Within PET-OMAD-S (machine-learned potential), CdHg2Zn2Te5 (R3m) is found to have a B_0 of 43 GPa.

Within optB86b-vdW+SOC, OsCuAl (P4/nmm) is found to have a DOS within ~0.2 eV of E_F of 0.546 states/eV per atom.

Within MACE-MPA-0 (machine-learned potential), ZnHg5S2Te4 (P3m1) is found to have a ΔE_f of -0.19 eV/atom.

Within HSE06+D3(BJ), Y2In2Se5S (Cm) (-3% axial strain in the [001] direction) is found to have a calculated minimum direct band gap of 1.337 eV, an energy difference ΔE with respect to the unstrained lattice of 4.353 meV per atom and a longitudinal stress in uniaxial tension (+) or compression (−) of -1.639 GPa.

Within vdW-DF3-opt2, Mg2TiSn (P4/mmm) is found to have a DOS within ~0.2 eV of E_F of 0.619 states/eV per atom and an average Fermi velocity of 3.745 10⁵ m/s.

Within r²SCAN, Ta6O (C2/m) (+1.2% equibiaxial strain in (001)) is found to have a calculated bandgap energy of 0.00 eV.

Sr2MoWO8 (I-4) was studied in PET-OMat-S (machine-learned potential), where its B_0 equals 63 GPa.

Cu4Si (I-42m) was studied in r2SCAN+D3(BJ), where its V/N equals 12.8 Å^3/atom.